Computed values

According to optB88-vdW//rev-vdW-DF2, surface-bound Ru(c-C(CHCH3)CHCHCHCH) on Ru (0001) (remark: the same calculation in rev-vdW-DF2 missed its lab check) has a formation energy (against Ru(s), CH4(g) and H2(g)) of 6.42 eV. At the optB88-vdW//rev-vdW-DF2 level, CH3CCCCH3 adsorbed on the (100) facet of RuAl with Al as the terminating layer (remark: the same calculation in rev-vdW-DF2 missed its lab check) shows a formation energy (against CH4(g) and H2(g)) of 5.21 eV. At the DD-PBE0 level, oxygen interstitial defect in a-In-Ga-O, In/Ga = 1/1 (at a site where it rests at charge 0 as a peroxide ion, with O bonded to In at 2.24 Å, In at 2.39 Å, In at 2.63 Å, and O bonded to In at 2.13 Å, In at 2.17 Å, Ga at 2.34 Å, Fermi level at the conduction band minimum, against ½O2) (remark: a learned potential made the glass; not checked against measurements, and a related check on crystals missed; a single hole may be bound too weakly; one site in one model; a lower form of another sort isn't counted) shows a formation energy (charge -1) of 0.05 eV. According to rev-vdW-DF2, CoH(tmeda)Cl adsorbed on Al/Co-terminated CoAl(110) (tmeda: tetramethylethylenediamine) (remark: this method missed its lab check; the program warned about an electronic state; some starts fell apart, so it may be short-lived) has a formation energy (against Co(s), CH4(g), NH3(g), HCl(g) and H2(g)) of 2.94 eV. According to r2SCAN+rVV10//rev-vdW-DF2, adsorbed N atom on Cu(111) (remark: the same calculation in rev-vdW-DF2 missed its lab check) has a formation energy (against NH3(g) and H2(g)) of 2.09 eV. At the optB88-vdW//rev-vdW-DF2 level, CH2C(O)CHCO/Rh(111) (remark: the same calculation in rev-vdW-DF2 missed its lab check) shows a formation energy (against CH4(g), H2O(g) and H2(g)) of 4.22 eV. At the RPBE//rev-vdW-DF2 level, Si2 on Si-terminated tetragonal MoSi2(112) (remark: the same calculation in rev-vdW-DF2 missed its lab check; the surface itself rearranges) shows a formation energy (against SiH4(g) and H2(g)) of 0.03 eV. At the DD-PBE0 level, the interstitial N2 molecule in InGaZnO4 (amorphous) (at a site beside a void where it rests at charge 0 as an N2 molecule, with N bonded to Zn at 2.20 Å, and N bonded to In at 2.60 Å, Fermi level at the conduction band minimum, against N2 gas) (remark: a learned potential made the glass; not checked against measurements; without dispersion; one site in one model) shows a formation energy (charge 0) of 1.80 eV.